Calculated properties

formula & symmetry & system & functional & remark & result \\
\hline
tetragonal Ti$_3$Nb$_2$C$_2$N$_3$ & I4/mmm & (110) slab, 8.6 Å slab & HSE06 hybrid DFT & doubtful: it includes the strain energy of another functional's geometry & E$_{surf}$ 1.5 J/m² \\
tetragonal ScRh$_2$Si$_2$ & I4/mmm & (100) slab, 7.9 Å slab & r2SCAN meta-GGA & - & E$_{surf}$ 2.1 J/m² \\
monoclinic TiPt$_3$Si$_3$Ge & Pm & neutral Ge antisite on the Si site ($\mathrm{Ge_{Si}}$) (next to 5 Pt, 2 Si and 1 Ti), 32-atom simulation cell, with respect to the elemental phases & r2SCAN meta-GGA & - & defect formation enthalpy ΔH$_f$ 0.4 eV \\
tetragonal Zr$_2$FePtSb$_2$ & I$\bar{4}$2d & neutral missing Pt atom ($\mathrm{V_{Pt}}$), 24-atom supercell & HSE06 hybrid DFT & - & calculated widest band gap in the vicinity of the Fermi level 0.992 eV; calculated HOMO-LUMO gap 0.992 eV \\
tetragonal PtAgCu$_2$ & P4/mmm & - & DFT-LDA & - & density of states within about 0.2 eV of the Fermi energy 0.354 states/eV per atom; avg. Fermi velocity v$_F$ 7.745 10⁵ m/s \\
trigonal BaSrPd$_2$Ga$_2$ & P$\bar{3}$m1 & - & r2SCAN meta-GGA & - & lattice parameter a 4.383 Å; c-axis length 9.324 Å \\
monoclinic TiTa$_2$Ge$_3$Si$_3$ & C2 & - & r2SCAN+rVV10 & - & density of states within about 0.2 eV of the Fermi energy 0.240 states/eV per atom \\
trigonal InGeTe$_3$ & P$\bar{3}$1m & free-standing 2D crystal, 2-layer & DFT-LDA & - & conduction-band effective mass 0.08 m0 \\
monoclinic YNbO$_4$ & - & Na dopant on a Nb site ($\mathrm{Na_{Nb}}$), sublattice concentration 1/4 & AM05 & - & calculated HOMO-LUMO gap 0.192 eV \\
cubic Zr$_3$Sn & Pm$\bar{3}$m & (111) slab, 15.3 Å slab & v2-sregTM & - & density of states within about 0.2 eV of the Fermi energy 1.198 states/eV per atom \\
Zr7TaAu2C4As2 & Cm & close pair & r2SCAN meta-GGA & - & shortest Ta···Ta pair distance d$_{min}$ 2.994 Å \\
tetragonal NaAgIn$_2$Te$_4$ & I$\bar{4}$2m & Sn dopant on an In site ($\mathrm{Sn_{In}}$), sublattice concentration 1/10 & r2SCAN meta-GGA & - & lattice parameter a 6.463 Å; c-axis length 13.89 Å; change in average atomic volume 0.779 % \\
LiCaGaN2 & P21/c & (010) surface, 13.8 Å film & r2SCAN+D4 & - & calculated min. direct gap 2.207 eV \\
TaIr$_2$Ga & - & (100) surface slab, thickness ≈ 8 Å, indexed as {110} in the underlying tetragonal cell, Cd substituted for the outermost Ga & DFT (PBEsol) & - & workfunction 4.8 eV \\
orthorhombic Mn$_2$ZrCSi & Cmcm & N dopant on a C site ($\mathrm{N_{C}}$), sublattice concentration 1/6 & r2SCAN meta-GGA & - & density of states within about 0.4 eV of the Fermi energy 0.536 states/eV per atom; spin polarization P close to the Fermi level 13.85 %; total magnetization of the cell 22.9 μ_B; max. atomic spin moment m$_s$ 2.369 μ_B \\
rhombohedral CoNiAl$_6$ & R3m & (11$\bar{2}$0) slab, 5.5 Å slab & r2SCAN+rVV10 & - & density of states within about 0.2 eV of the Fermi energy 0.528 states/eV per atom; spin polarization P close to the Fermi level -30.72 %; max. atomic spin moment m$_s$ 1.956 μ_B \\